I41/amd Mo2N(001) on P4/nmm LaOF(001)
functional: r2SCAN+rVV10 with HSE06 band edges
remark: this method failed a lab check: a barrier's change between two metals on one substrate
electron barrier: 2.63 eV
hole barrier: 3.76 eV

W(100)/ML HfS2
functional: r2SCAN+rVV10
unrelaxed work of separation: 2.493 J/m²
spacing: 1.943 Å
work function of the contact: 4.199 eV
change of vacuum level on adding the sheet: 0.912 eV

amorphous La0.9Hf0.1O1.55 on InAlAs2
functional: r2SCAN with hybrid band edges
remark: a learned potential made the glass; this method failed its lab check
electron barrier: 1.807 eV
hole barrier: 1.991 eV

K0.5Ag0.5TaO3/PbSnO3 on K0.5Ag0.5TaO3(001)
functional: a dielectric-dependent hybrid with spin–orbit coupling
remark: this method failed a lab check: barrier for electrons
electron barrier from the first layer into the second: -0.025 eV